First-principles data

With r2SCAN meta-GGA, we obtain for ordered Ta2.5Nb0.5Sn (P-4m2) an intensity reflection coefficient at 450 nm of 51 %, an intensity reflection coefficient at 550 nm of 55 %, an intensity reflection coefficient at 633 nm of 56 % and an intensity reflection coefficient at 650 nm of 56 %.
Calculations on ScCu5Al2 (P4/mmm) with r2SCAN meta-GGA yield a free-carrier plasma energy without interband screening of 5.13 eV, a minimum Drude plasma frequency over polarization directions of 4.78 eV, a ħω of the lowest plasmon of 14.59 eV, a −Re(ε)/Im(ε) at a wavelength of 633 nm of 0.50, a solar absorptivity of the opaque material of 37 % and a VLT (10 nm film) of 34 %.